scalar-relativistic MP2 predicts that an isolated neutral Sr–Ba atom pair (lowest potential curve found, separated-atom asymptote set to zero) (remark: not checked against measurements; less sure, as one determinant describes the pair poorly) has an interatomic potential at 2.4 Å of 4.275 eV, an interatomic potential at 2.6 Å of 2.997 eV, an interatomic potential at 2.8 Å of 2.286 eV, an interatomic potential at 3 Å of 1.883 eV and an interatomic potential at 3.75 Å of 0.717 eV.

scalar-relativistic r2SCAN predicts that an isolated neutral Ca–La atom pair (lowest potential curve found, separated-atom asymptote set to zero) (remark: not checked against measurements) has an interatomic potential at 0.25 Å of 11355.9 eV, an interatomic potential at 0.3 Å of 7291.3 eV, an interatomic potential at 0.35 Å of 4921.0 eV, an interatomic potential at 0.4 Å of 3466.5 eV, an interatomic potential at 0.45 Å of 2528.2 eV and an interatomic potential at 0.5 Å of 1871.6 eV.

scalar-relativistic PBE0 predicts that an isolated pair of neutral He and Au atoms (lowest electronic state found, relative to the separate atoms) (remark: not checked against measurements) has an interatomic potential at 1.4 Å of 3.285 eV, an interatomic potential at 1.5 Å of 2.243 eV, an interatomic potential at 1.6 Å of 1.585 eV, an interatomic potential at 1.8 Å of 0.860 eV, an interatomic potential at 2 Å of 0.493 eV and an interatomic potential at 2.2 Å of 0.283 eV.

scalar-relativistic PBE0 predicts that an isolated neutral H–Hg atom pair (lowest potential curve found, separated-atom asymptote set to zero) (remark: not checked against measurements) has an interatomic potential at 0.3 Å of 538.5 eV, an interatomic potential at 0.35 Å of 372.7 eV, an interatomic potential at 0.4 Å of 264.6 eV, an interatomic potential at 0.45 Å of 191.1 eV, an interatomic potential at 0.5 Å of 140.0 eV and an interatomic potential at 0.6 Å of 78.01 eV.

scalar-relativistic PBE0 gives a pair of neutral Cd atoms in vacuum (lowest potential curve found, separated-atom asymptote set to zero) (remark: not checked against measurements) an interatomic potential at 0.35 Å of 8839.7 eV, an interatomic potential at 0.4 Å of 6097.6 eV, an interatomic potential at 0.45 Å of 4406.1 eV, an interatomic potential at 0.5 Å of 3282.8 eV, an interatomic potential at 0.6 Å of 1873.2 eV and an interatomic potential at 0.7 Å of 1073.4 eV.

scalar-relativistic LDA predicts that an isolated pair of neutral C and Al atoms (lowest electronic state found, relative to the separate atoms) (remark: not checked against measurements) has an interatomic potential at 0.07 Å of 10145.2 eV, an interatomic potential at 0.1 Å of 6029.1 eV, an interatomic potential at 0.125 Å of 4233.0 eV, an interatomic potential at 0.15 Å of 3122.6 eV, an interatomic potential at 0.2 Å of 1893.3 eV and an interatomic potential at 0.25 Å of 1253.2 eV.

scalar-relativistic PBE0 gives an isolated neutral I–Ir atom pair (lowest potential curve found, separated-atom asymptote set to zero) (remark: not checked against measurements; lacks spin-orbit coupling, which matters here) an interatomic potential at 1.2 Å of 135.0 eV, an interatomic potential at 1.3 Å of 86.51 eV, an interatomic potential at 1.4 Å of 54.50 eV, an interatomic potential at 1.5 Å of 33.79 eV, an interatomic potential at 1.6 Å of 20.31 eV and an interatomic potential at 1.8 Å of 5.872 eV.

scalar-relativistic r2SCAN predicts that an isolated neutral Sr–Cs atom pair (lowest potential curve found, separated-atom asymptote set to zero) (remark: not checked against measurements) has an interatomic potential at 0.35 Å of 8154.4 eV, an interatomic potential at 0.4 Å of 5586.2 eV, an interatomic potential at 0.45 Å of 3991.7 eV, an interatomic potential at 0.5 Å of 2963.7 eV, an interatomic potential at 0.6 Å of 1728.8 eV and an interatomic potential at 0.7 Å of 1025.5 eV.

scalar-relativistic MP2 predicts that an isolated neutral Xe–Hg atom pair (lowest potential curve found, separated-atom asymptote set to zero) (remark: not checked against measurements) has an interatomic potential at 1.6 Å of 33.55 eV, an interatomic potential at 1.8 Å of 16.66 eV, an interatomic potential at 2 Å of 8.629 eV, an interatomic potential at 2.2 Å of 4.633 eV, an interatomic potential at 2.4 Å of 2.538 eV and an interatomic potential at 2.6 Å of 1.383 eV.

scalar-relativistic r2SCAN gives an isolated neutral Fe–Ge atom pair (lowest potential curve found, separated-atom asymptote set to zero) (remark: not checked against measurements) an interatomic potential at 0.6 Å of 712.6 eV, an interatomic potential at 0.7 Å of 425.6 eV, an interatomic potential at 0.8 Å of 258.9 eV, an interatomic potential at 0.9 Å of 157.6 eV, an interatomic potential at 1 Å of 96.44 eV and an interatomic potential at 1.1 Å of 59.09 eV.

scalar-relativistic MP2 predicts that an isolated neutral I–Cs atom pair (lowest potential curve found, separated-atom asymptote set to zero) (remark: not checked against measurements) has an interatomic potential at 2.4 Å of 0.508 eV, an interatomic potential at 2.6 Å of -1.706 eV and an interatomic potential at 2.8 Å of -2.880 eV.

scalar-relativistic ωB97M-V predicts that an isolated neutral Ca–Te atom pair (lowest potential curve found, separated-atom asymptote set to zero) (remark: not checked against measurements) has an interatomic potential at 0.6 Å of 1037.0 eV, an interatomic potential at 0.7 Å of 616.6 eV, an interatomic potential at 0.8 Å of 391.7 eV, an interatomic potential at 0.9 Å of 260.7 eV, an interatomic potential at 1 Å of 178.5 eV and an interatomic potential at 1.1 Å of 123.3 eV.

scalar-relativistic r2SCAN predicts that an isolated neutral V–Te atom pair (lowest potential curve found, separated-atom asymptote set to zero) (remark: not checked against measurements; r2SCAN's free V atom has a configuration that isn't the lowest in CCSD(T)) has an interatomic potential at 1 Å of 171.9 eV, an interatomic potential at 1.1 Å of 113.8 eV, an interatomic potential at 1.2 Å of 74.10 eV, an interatomic potential at 1.3 Å of 48.83 eV, an interatomic potential at 1.4 Å of 32.05 eV and an interatomic potential at 1.5 Å of 20.56 eV.

scalar-relativistic LDA gives an isolated neutral Fe–Br atom pair (lowest potential curve found, separated-atom asymptote set to zero) (remark: not checked against measurements) an interatomic potential at 0.6 Å of 819.7 eV, an interatomic potential at 0.7 Å of 480.5 eV, an interatomic potential at 0.8 Å of 285.9 eV, an interatomic potential at 0.9 Å of 169.7 eV, an interatomic potential at 1 Å of 102.2 eV and an interatomic potential at 1.1 Å of 62.76 eV.

scalar-relativistic LDA predicts that an isolated pair of neutral Sc and Ni atoms (lowest electronic state found, relative to the separate atoms) (remark: not checked against measurements) has an interatomic potential at 1.1 Å of 31.76 eV, an interatomic potential at 1.2 Å of 16.45 eV, an interatomic potential at 1.3 Å of 7.280 eV, an interatomic potential at 1.4 Å of 1.818 eV, an interatomic potential at 1.5 Å of -1.320 eV and an interatomic potential at 1.6 Å of -3.091 eV.

scalar-relativistic LDA predicts that an isolated neutral N–Sr atom pair (lowest potential curve found, separated-atom asymptote set to zero) (remark: not checked against measurements) has an interatomic potential at 0.45 Å of 775.5 eV, an interatomic potential at 0.5 Å of 576.0 eV, an interatomic potential at 0.6 Å of 336.1 eV, an interatomic potential at 0.7 Å of 200.8 eV, an interatomic potential at 0.8 Å of 118.4 eV and an interatomic potential at 0.9 Å of 69.01 eV.